DFT results

tetragonal BaAgBi (space group P4/nmm), (100) surface, slab thickness = 10.0 Å by SevenNet-0 (machine-learned potential) -> surface energy per unit area 0.34 J m-2
Au2Sn3 (space group P63/mmc) by PET-MAD-S 1.6 (machine-learned potential) -> V/N 24.3 A^3/atom
tetragonal Ca$_2$Au$_3$InAl$_4$ (space group P$\bar{4}$m2), N$_{i}^{0}$ defect, 30-atom cell, μ$_i$ = μ$_i$(pure element) by PBEsol -> E$_{form}$ -0.41 eV
triclinic Cu$_4$In$_4$TeSe$_3$S$_4$ (space group P1) by PBEsol -> mean separation ⟨d⟩ between tellurium and its 4 closest neighbors 2.745 Å
tetragonal Y$_2$Ru$_3$CoSi$_4$ (space group P$\bar{4}$m2), Co$_{Ru}^{0}$ defect (site 3 of 3), 30-atom cell, μ$_i$ = μ$_i$(pure element) by r2SCAN -> E$_{form}$ 0.37 eV
tetragonal Ag$_3$Cu$_2$ (space group P4mm), Pt$_{Cu}$ defect (site 4 of 4), substituted fraction x = 1/16 by r²SCAN+SOC -> average DOS within approximately ±0.4 eV of the Fermi level 0.277 states/eV per atom
rhombohedral MgSc$_2$Pd$_4$Sn (space group R$\bar{3}$m) by PET-MAD-S 1.6 (machine-learned potential) -> bulk elastic modulus 108 GPa
hexagonal IrPd$_5$ (space group P$\bar{6}$m2), (11$\bar{2}$0) surface, slab thickness = 6.8 Å by r2SCAN -> electron work function 4.78 eV
cubic CaYAuGe (space group F$\bar{4}$3m) by PET-OMAD-S (machine-learned potential) -> E$_f$ -0.78 eV/atom
cubic Ti$_6$Co$_7$Al$_{16}$ (space group Fm$\bar{3}$m) by HSE06 -> average DOS within approximately ±0.4 eV of the Fermi level 0.533 states/eV per atom
Sc5Ga2Sn (space group Fmmm), Pb substituting for Sn, 1 in 4 by PBEsol -> average DOS within approximately ±0.4 eV of the Fermi level 1.093 states/eV per atom
monoclinic Sr$_2$VPO$_7$ (space group Cm) by r²SCAN+rVV10 -> calculated largest energy gap near the Fermi level 3.713 eV, calculated energy of the lowest unoccupied state relative to the highest occupied state 3.713 eV